R3m InGaZnO4 with 25% of the Zn atoms replaced by Sn (3.1×10²¹ cm⁻³), crystal with Ga and Zn in separate layers, periodic array of neutral dopants, at the undoped r2SCAN lattice, site symmetry m, no spin-orbit coupling
functional: HSE06 on r2SCAN geometries
remark: not checked against measurements; the host is distorted throughout the cell; another form is close in energy, and other methods may prefer it; the valence band edge is ill-defined
calculated mean energy of the impurity band in the gap (above the valence band edge): 2.66 eV
calculated bottom of the impurity band in the gap (above the valence band edge): 1.63 eV
calculated top of the impurity band in the gap (above the valence band edge): 2.96 eV
filling of the impurity band in the gap: 100 %
share on Sn of the impurity band in the gap: 33 %
share on Sn's neighbors of the impurity band in the gap: 45 %

2H-MoTe2:I (P63/mmc, 6.25% Te-site substitution, [I] = 1.6×10²¹ cm⁻³), bulk layered crystal, periodic array of neutral dopants, at the undoped r2SCAN+rVV10 lattice, site symmetry 3m, no spin-orbit coupling
functional: TASK on r2SCAN+rVV10 geometries
remark: not checked against measurements; another form is close in energy, and other methods may prefer it; its carriers are neither clearly free nor bound
calculated mean energy of the impurity band in the gap (above the valence band edge): 0.85 eV
calculated bottom of the impurity band in the gap (above the valence band edge): 0.53 eV
calculated top of the impurity band in the gap (above the valence band edge): 1.35 eV
filling of the impurity band in the gap: 47 %
share on I of the impurity band in the gap: 3 %
share on I's neighbors of the impurity band in the gap: 66 %